Calculated properties

Stillinger-Weber (force field) gives ordered CdSe0.5Te0.5 [R3m] a volume of 30.7 A^3/atom.

PBEsol predicts that Cl5Li2Tl [I4mm] (remark: without LO-TO splitting) has a top zone-centre optical mode of 334 cm^-1.

mBEEF predicts that ordered Sn0.5Ge0.5O2 [Cmmm] has a me* of 0.22 m0.

r²SCAN predicts that Al5NiPtRu3 [P4mm] has a calculated electronic band gap of 0.00 eV.